First-principles data

ScYIr4 (F-43m) | PET-MAD-S 1.6 (machine-learned potential) | bulk modulus B: 182 GPa
L12 Pt₃In (Pm3̄m) | r2SCAN | lowest zone-center optical phonon frequency (negative if imaginary): 99.00 cm⁻¹
Sr₂FeAgO₆ (R3̄) | HSE06 | D(E) averaged from about 0.2 eV below to about 0.2 eV above E_F: 0.176 states/eV per atom | spin polarisation in the vicinity of the Fermi level: -8.48 % | maximum local spin moment: 3.152 Bohr magnetons
Hf₄N (Pm3̄m) | PBEsol+SOC | volume per atom: 17.7 Å³/atom